DFT results

stack of monoclinic HfO2(001) between TiN(111) electrodes, interface 1 by DFT-PBEsol (remark: one small model of the interface; the same calculation in HSE06 failed its lab check) -> n-type Schottky barrier height (metal Fermi level to oxide CBM) 0.34 eV
stack of monoclinic HfO2(010) between W(110) electrodes, interface 2 by DFT-PBEsol (remark: one small model of the interface; the same calculation in HSE06 failed its lab check) -> n-type Schottky barrier height (metal Fermi level to oxide CBM) 1.17 eV
stack of monoclinic HfO2(010) between Mo(110) electrodes, interface 1 by DFT (r2SCAN) (remark: one small model of the interface; the same calculation in HSE06 failed its lab check) -> n-type Schottky barrier height (metal Fermi level to oxide CBM) 1.12 eV
TiN(001)/a-ZrO2/TiN(001) stack with 5.2 additional O atoms per nm², interface 1 by hybrid DFT (HSE06) (remark: one small model of the interface; this method failed its lab check) -> n-type Schottky barrier height (metal Fermi level to oxide CBM) 2.13 eV
a stack of amorphous ZrO2 between Pt(111) electrodes, interface 1 by LAK (remark: one small model of the interface; run without spin; the same calculation in HSE06 failed its lab check) -> n-type Schottky barrier height (metal Fermi level to oxide CBM) 2.40 eV
TaN(001)/a-Al2O3/TaN(001) stack with 4.8 additional O atoms per nm², interface 2 by hybrid DFT (HSE06) (remark: one small model of the interface; this method failed its lab check) -> n-type Schottky barrier height (metal Fermi level to oxide CBM) 2.10 eV
stack of monoclinic HfO2(001) between TaN(001) electrodes, interface 1 by DFT (r2SCAN) (remark: one small model of the interface; the same calculation in HSE06 failed its lab check) -> n-type Schottky barrier height (metal Fermi level to oxide CBM) 0.65 eV
stack of monoclinic HfO2(010) between Pt(111) electrodes, interface 1 by DFT (r2SCAN) (remark: one small model of the interface; the same calculation in HSE06 failed its lab check) -> n-type Schottky barrier height (metal Fermi level to oxide CBM) 2.26 eV